DFT results

r2SCAN+rVV10 run on Y4PtTeSe2 (P2/m) finished: second-order elastic constant C44 = 51.2 GPa, second-order elastic constant C55 = 44.8 GPa, second-order elastic constant C66 = 39.8 GPa, second-order elastic constant C15 = -17.1 GPa, second-order elastic constant C25 = 21.4 GPa, second-order elastic constant C35 = 0.2 GPa
DFT (r2SCAN) run on Zr6AlSn (P-6m2) finished: second-order elastic constant C11 = 137 GPa, second-order elastic constant C12 = 108 GPa, second-order elastic constant C13 = 62.1 GPa, second-order elastic constant C33 = 200 GPa, second-order elastic constant C44 = 47.3 GPa